First-principles data

[r2SCAN] Mo₃Al₈ intermetallic in No. 12: theoretical density = 5.10 g/cm^3, energy relative to the most stable decomposition products = -22 meV per atom, cohesion energy = 4.52 eV/atom, N(EF) = 0.04 per eV per atom [observed: density = 5.049 g/cm³ (monoclinic, phase stable above 1403 K, X-ray)]
[r2SCAN+rVV10] SrGeCl₄ in No. 31: theoretical density = 3.41 g/cm^3, energy relative to the most stable decomposition products = 35 meV per atom, cohesion energy = 3.79 eV/atom